DFT (LDA) run on beta-Si₃N₄(0001) surface (space group P6₃/m), 7.3 Å thick film finished: E_vac − E_VBM = 5.96 eV
PET-OMAD-S+D3(BJ) (machine-learned potential) run on W2S3Se (space group Cm), sheet, 5 layers finished: cleavage energy E_cl = 0.96 J/m2
DFT-PBE run on CuPt-ordered Ga₂AsSb(112̄0) surface (space group R3m), 6.4 Å thick film finished: E_vac − E_VBM = 4.80 eV
DFT (r2SCAN) run on tetragonal NaLaHfSnO₆ (space group I4̄) (remark: doubtful) finished: electron effective mass = 1.10 mₑ